Calculated properties

Within hybrid DFT (HSE06), a defect pair of a C substitutional on O and a Ti substitutional on Hf (C(O)–Ti(Hf)) in monoclinic HfO2 [P21/c] (charge -1, spin 1/2, on the O site with 4 Hf at a mean 2.20 Å, about C1 symmetry, nucleus: Hf with 6 O at 2.03 to 2.26 Å and 1 C at 2.34 Å, 2.34 Å from the atom with the most spin) (remark: hardly checked against measurements for such a metal; this charge is never the stable one; the isotropic part lacks core polarization) is found to have a principal ¹⁷⁷Hf hyperfine value (smallest in size) of 88.8 MHz, a principal ¹⁷⁷Hf hyperfine value (middle in size) of 90.5 MHz and a principal ¹⁷⁷Hf hyperfine value (largest in size) of 131 MHz.